{"formula": "CuAu-type InGaP2", "case": "Cr_In defect", "xc": "r²SCAN, against HSE06's band edges", "defect's donor level, below the conduction-band bottom [eV]": 1.37, "defect's acceptor level, above the valence-band top [eV]": 1.04, "defect's deepest level, from the nearer band edge [eV]": 0.71}